First-principles data

| Compound | System | Theory | Remark | Oxygen-17 quadrupolar coupling C_Q [MHz] | Quadrupolar asymmetry |
|---|---|---|---|---|---|
| amorphous InGaZnO4 of low density (4.75 g/cm³) | O atom (bonded to 2 In and 1 Ga; 3.52 Å from the defect) at an O vacancy holding one H (charge -1; as H on metal; the missing O was bonded to 3 In; nearest metals In at 2.0 Å, In at 2.6 Å, In at 2.9 Å, Zn at 3.1 Å and In at 3.6 Å) | DFT (r2SCAN) | such values missed their lab check; a learned potential made the glass; metals trap two of the electrons, and in HSE06 such forms are almost never as stable as charge +1 | -4.23 | 0.77 |